DFT results

Ge in Fd3̄m, ordered alloy with As substituting for 1 of 16 Ge atoms, electrically neutral F4̄3m cell of Ge₁₅As, shear loading along [112̄] on (111), fully relaxed apart from the imposed shear; DFT (r2SCAN); separation of the neighboring germanium atoms pulled apart most when sheared to 17.5% strain 2.503 Å; separation of the neighboring germanium atoms pulled apart most when sheared to 21% strain 2.511 Å; separation of the neighboring germanium atoms pulled apart most when sheared to 24.5% strain 2.519 Å; separation of the neighboring germanium atoms pulled apart most when sheared to 28% strain 2.528 Å; separation of the neighboring germanium atoms pulled apart most when sheared to 31.5% strain 2.538 Å; separation of the neighboring germanium atoms pulled apart most when sheared to 33.2% strain 2.543 Å